Formula & Symmetry & Method & Mean atomic volume [A^3/atom] \\
\hline
hexagonal C$_2$TaV & #174 & PBEsol & 10 \\